Sn3Ge5Se5Te3 (Pm), neutral Sn vacancy (next to 3 Se), 32-atom cell / HSE06 / calculated widest gap near the Fermi level: 0.936 eV / calculated gap between filled and empty levels: 0.000 eV
TiTaW2 (F-43m), neutral O interstitial, 32-atom cell, from the pure elements / r²SCAN / formation energy: -3.05 eV
PbN3Br (Pnma), (010) surface, 6.3 Å film / WC / ionization energy: 5.95 eV
rhombohedral ordered Rb0.5Na0.5HgBr3 (11-20) (R-3), 10.7 Å thin film / HSE06 / calculated band gap: 3.80 eV
Ca2Pd2Au3 (C2/m), (110) surface, 12.0 Å film / LDA / work function: 3.21 eV
monoclinic Sn3PtS8 (P2/m) / SevenNet-l3i5+D3(BJ) (machine-learned potential) / formation energy: -0.51 eV per atom
cubic RuCoAl (F-43m), neutral aluminum-on-cobalt antisite (AlCo), 24-atom supercell / r²SCAN / density of states within about 0.4 eV of the Fermi level: 0.596 states/eV per atom / spin polarisation near the Fermi level: -36.02 % / net spin moment of the cell: 18.86 μB / largest spin moment on one atom: 2.050 μB
orthorhombic Sr2PtZn (Amm2) / PET-MAD-S 1.6 (machine-learned potential) / lowest optical phonon at the zone centre (negative if imaginary): 81.57 cm⁻¹
rutile GeO2 (P42/mnm) / HSE06+BSE / reflectance at 589 nm: 10.99 % / refractive index at 589 nm: 1.992; vs measured: refractive index 2.05 (tetragonal, rutile)
triclinic ordered In0.5Al1.5BP3 (P1) / TASK / calculated widest gap near the Fermi level: 1.186 eV / calculated gap between filled and empty levels: 1.186 eV
hexagonal CaNi2Ga (P63/mmc), neutral vacant nickel site (VNi), 32-atom supercell / HSE06 / density of states within about 0.4 eV of the Fermi level: 0.422 states/eV per atom
SrPt2CuSi2, (10-10)-oriented slab, thickness ≈ 11 Å, indices referred to the ordered cell / PBEsol / work function: 4.58 eV
cubic Cr4AlTe8 (001) (F-43m), 16.6 Å thin film / MACE-MPA-0 (machine-learned potential) / surface energy: 0.21 J/m²
chalcopyrite CuGaTe2 (I-42d), bismuth dopant on a copper site (BiCu), site fraction 1/8 / HSE06 / calculated widest gap near the Fermi level: 0.878 eV / calculated gap between filled and empty levels: 0.000 eV; vs measured: undoped CuGaTe2 (chalcopyrite, I-42d): band gap 1.23 eV
2H-BaNiO3, selenium dopant on a nickel site (SeNi), site fraction 1/6 / r²SCAN (remark: doubtful) / substitution energy: 1.27 eV
tetragonal Pb3PdO4 (I4/mmm) / PBEsol+DMFT / largest lasting moment of a d shell in the paramagnet: 0.024 μB / largest instantaneous moment of a d shell: 0.919 μB